DFT results

At the PBEsol on HSE06 geometries level, the mean line of the regular N atoms inside the Al0.25Ga0.75N in a stack of Al2O3 on (0001) Al0.25Ga0.75N (remark: one small model of the interface; the glass has partly ordered) shows a σ(ΔEB) over atoms for N 1s (initial state) of 0.15 eV.